DFT results

Y₂Co₁₅Al₂ in R-3m, transition: Curie | PBE force theorem, mean field | mean-field TC from force-theorem exchange parameters: 1143 K
Mn₃RhIr₄ in Cmmm, transition: Curie | PBE force theorem, mean field | mean-field TC from force-theorem exchange parameters: 1009 K
perovskite strontium cobaltite, transition: Curie | PBE force theorem, mean field | mean-field TC from force-theorem exchange parameters: 566 K
LiCuFe₂Se₄ in Pc, transition: Curie | PBE force theorem, mean field | mean-field TC from force-theorem exchange parameters: 1499 K